When a Si dangling bond with two C back-bonds and one N back-bond near the nitridated SiO2/4H-SiC(11-20) interface (0.6 Å into the 4H-SiC from interface 1, total charge 0, reaction: Si-H + NH3 → Si-NH2 + H2) is calculated with r²SCAN+rVV10 (remark: one path at one site in one model; not checked against measurements), the initial-state energy relative to the isolated neutral passivated site and gas-phase NH3 is 0.45 eV and the relative energy of the final state (zero = neutral passivated site alone + NH3 gas) is -0.27 eV.